Calculated properties

At the DFT-HSE06 level, ZnAlSbTe (Pmn21) shows a computed least direct gap of 2.22 eV.